- TaNbMo2C2 [P3m1]: HSEsol DOS within ~0.2 eV of EF 0.316 states/eV per atom
- Ti4C2GeAl [P-6m2]: r2SCAN meta-GGA DOS within ~0.2 eV of EF 0.373 states/eV per atom
- Ta2Ga [P63/mmc]: vdW-DF3-opt2 DOS within ~0.2 eV of EF 0.744 states/eV per atom
- Ti4TaCo3 [P4/mmm], uniaxial [110] strain of +1.6%, laterally clamped: r2SCAN meta-GGA DOS within ~0.2 eV of EF 0.973 states/eV per atom, total energy per atom referenced to zero strain 2.802 meV/atom, uniaxial stress (tension positive) 4.069 GPa